DFT results

1. MnCoGe in #157, neutral missing Co atom (V_Co), pure-element reservoirs, 27-atom supercell: r²SCAN (remark: doubtful: it relaxed to a cell whose proportions differ from the given one's by over 8%) energy of formation 0.62 eV
2. Ti₄VC₂N₃ in #160, substitutional As impurity at the N site (As_N) (site 3 of 3), substituted fraction x = 1/12: HSE06 (remark: doubtful: it includes the strain energy of another functional's geometry) ΔE_sub 3.86 eV